When a neutral Hf-on-Ti antisite (site 1 of 3) in Hf4Ti3IrSi8 (Pm) (32-atom cell) is calculated with PBEsol, the average DOS within approximately ±0.4 eV of the Fermi level is 0.429 states/eV per atom.
We ran LDA on lithium incorporated on the copper sublattice (next to 8 Al and 3 Co) in CoNiCu₂Al₆ (P3m1, No. 156) (1/6 substitution) and found that its average DOS within approximately ±0.4 eV of the Fermi level is 0.242 states/eV per atom.
We ran r2SCAN+D3(BJ) on face-centered cubic gold and found that its average DOS within approximately ±0.4 eV of the Fermi level is 0.293 states/eV per atom.
When a neutral nickel vacancy (site 2 of 4) in Ti₃CoNi₄Si₄ (Pm, No. 6) (cell size N_atoms = 24) is calculated with PBEsol, the average DOS within approximately ±0.4 eV of the Fermi level is 0.797 states/eV per atom.
When bismuth incorporated on the niobium sublattice in Nb₂CN (P3̄m1, No. 164) (1-in-18 doping, with +2% equibiaxial strain parallel to (0001)) is calculated with LDA, the average DOS within approximately ±0.4 eV of the Fermi level is 0.378 states/eV per atom.
We ran PBEsol on Ta2CN (P4/mmm) and found that its average DOS within approximately ±0.4 eV of the Fermi level is 0.361 states/eV per atom.
When cadmium incorporated on the aluminum sublattice (next to 8 Al, 1 Nb, 1 Ta and 2 Ti) in TiTaNbAl₉ (Fmm2, No. 42) (1/27 substitution) is calculated with revPBE, the average DOS within approximately ±0.4 eV of the Fermi level is 0.305 states/eV per atom.
We ran vdW-DF on rock-salt YSe (Fm-3m) (remark: doubtful) and found that its average DOS within approximately ±0.4 eV of the Fermi level is 0.506 states/eV per atom.
We ran r2SCAN on Pt substituting for Ir in IrSn2 (Fm-3m) (25% Pt) (remark: doubtful) and found that its average DOS within approximately ±0.4 eV of the Fermi level is 0.307 states/eV per atom.
When a neutral tin vacancy in TiSn₂Se₆ (R3̄, No. 148) (cell size N_atoms = 36) is calculated with PBE+D3(BJ), the average DOS within approximately ±0.4 eV of the Fermi level is 0.560 states/eV per atom.
When titanium incorporated on the hafnium sublattice in HfOs₂ Laves phase (1/12 substitution) is calculated with PW91, the average DOS within approximately ±0.4 eV of the Fermi level is 0.909 states/eV per atom.
When CrAu₇ (Fm3̄m, No. 225) is calculated with PBEsol, the average DOS within approximately ±0.4 eV of the Fermi level is 0.347 states/eV per atom, the spin polarization P close to the Fermi level is 2.41 % and the largest atomic spin magnetic moment is 3.682 μB.
When IrPd (P4/mmm, No. 123) is calculated with PBE, the average DOS within approximately ±0.4 eV of the Fermi level is 1.281 states/eV per atom, the orientationally averaged unscreened plasma frequency is 7.702 eV, the ab-plane unscreened plasma frequency is 7.794 eV, the unscreened plasma frequency along c is 7.513 eV, the directionally averaged resistivity–mean free path product is 4.902 10⁻¹⁶ Ω m² and the resistivity–mean free path product in the basal plane is 4.983 10⁻¹⁶ Ω m².
We ran PBEsol on Mg16ScAl12 (I-43m) and found that its average DOS within approximately ±0.4 eV of the Fermi level is 0.396 states/eV per atom.
We ran PBEsol on CsCl-type ZrRu and found that its average DOS within approximately ±0.4 eV of the Fermi level is 0.375 states/eV per atom.
When RuPt (P4/mmm, No. 123) (-1.6% biaxial strain in the (001) plane) is calculated with LDA, the average DOS within approximately ±0.4 eV of the Fermi level is 1.270 states/eV per atom.
We ran PBE on a neutral sulfur vacancy (site 1 of 3) in TaWS₃Se (P3m1, No. 156) (cell size N_atoms = 24) (remark: doubtful) and found that its average DOS within approximately ±0.4 eV of the Fermi level is 0.393 states/eV per atom.
We ran PBEsol on Ge₃CSi₁₂ (I4̄m2, No. 119) and found that its average DOS within approximately ±0.4 eV of the Fermi level is 0.104 states/eV per atom and its enthalpy of mixing ΔH_mix from the P4̄m2 end members GeSi₃ and CSi₃ is 63.75 meV/atom.
We ran LDA on TaV₂ (I4₁/amd, No. 141) (-1.5% biaxial strain in the (001) plane) (remark: doubtful: the average over energy may be far from the value at the Fermi level itself, and can even change the other way) and found that its average DOS within approximately ±0.4 eV of the Fermi level is 0.990 states/eV per atom.
We ran r2SCAN on a neutral niobium-on-titanium antisite defect in Ti₂NbAl₉ (C2/m, No. 12) (cell size N_atoms = 36) and found that its average DOS within approximately ±0.4 eV of the Fermi level is 0.306 states/eV per atom.
When a neutral palladium vacancy in Pd₂Al₃ (C2/m, No. 12) (-1.5% biaxial strain in the (112̄0) plane, 30-atom supercell) is calculated with PBEsol, the average DOS within approximately ±0.4 eV of the Fermi level is 0.278 states/eV per atom.
When GaAl₅AsP₅ (Cm, No. 8) is calculated with PBE, the average DOS within approximately ±0.4 eV of the Fermi level is 0.226 states/eV per atom and the enthalpy of mixing ΔH_mix from the C2/m end members GaAl₅As₆ and GaAl₅P₆ is 6.361 meV/atom.
When Si4Ge3C (P-43m) is calculated with PBEsol, the average DOS within approximately ±0.4 eV of the Fermi level is 0.102 states/eV per atom.
When nitrogen incorporated on the oxygen sublattice (next to 1 Ta and 2 W) in TaWO₄ (Cmmm, No. 65) (25% N-doped) is calculated with PBEsol (remark: doubtful: the cell's symmetry or starting geometry may have kept it from a lower structure), the average DOS within approximately ±0.4 eV of the Fermi level is 0.495 states/eV per atom.
We ran r2SCAN on indium incorporated on the silicon sublattice (next to 2 Ge, 1 Ni and 5 Pt) in Pt₃NiGeSi₃ (Pm, No. 6) (1/12 substitution) and found that its average DOS within approximately ±0.4 eV of the Fermi level is 0.247 states/eV per atom.
We ran WC on NbZrO₄ (P4/mmm, No. 123) (remark: doubtful) and found that its average DOS within approximately ±0.4 eV of the Fermi level is 0.545 states/eV per atom.
When a neutral molybdenum vacancy in alpha-molybdenum disilicide (I4/mmm, No. 139) (cell size N_atoms = 27) is calculated with LDA, the average DOS within approximately ±0.4 eV of the Fermi level is 0.141 states/eV per atom.
When La₂ScTiO₆ (I4/m, No. 87) is calculated with r2SCAN, the average DOS within approximately ±0.4 eV of the Fermi level is 0.291 states/eV per atom, the spin polarization P close to the Fermi level is 78.06 % and the largest atomic spin magnetic moment is 0.508 μB.
We ran SCAN on ScTaGa₂Si₂ (C2, No. 5) and found that its average DOS within approximately ±0.4 eV of the Fermi level is 0.586 states/eV per atom.
We ran PBE on a neutral As-on-Re antisite in Re3As2S3 (P-62m) (24-atom cell) and found that its average DOS within approximately ±0.4 eV of the Fermi level is 0.565 states/eV per atom.
We ran LDA on a neutral aluminum vacancy in In₂AlP₂As (P3̄m1, No. 164) (cell size N_atoms = 24) and found that its average DOS within approximately ±0.4 eV of the Fermi level is 0.487 states/eV per atom.
We ran r2SCAN on TaW₂SnSe₃S₅ (P3m1, No. 156) and found that its average DOS within approximately ±0.4 eV of the Fermi level is 0.299 states/eV per atom.